formula; symmetry; functional; theoretical band gap [eV]
Sr7CaCu16Si8Se32; P1, no. 1; r2SCANh; 1.91
Zn7Ta8VO28; P1, no. 1; HSE06; 1.64
Hg3BeTe4; I-42m, no. 121; G0W0 with spin-orbit coupling; 0.64
Hf4AlC3; P63/mmc; r2SCAN; 0.00
double perovskite Ba2ZnMoO6; -; r2SCAN+rVV10; 2.54
AlTeI; Pnma; HSE06; 3.08
Mg8HgCd3Zn4S16; I-4m2, no. 119; r2SCANh; 3.25
Ba8Ti3Nb4O24; P-3m1, no. 164; HSE06; 3.51
Zn8MoP8Se7S16; Cm, no. 8; HSE06; 1.48
Ca3HfSi2O9; P21/c; HSE06; 6.44
Mg4OF6; P42/nmc, no. 137; r2SCAN; 6.24
Zn4TeSe3; I-42m, no. 121; HSE06; 2.30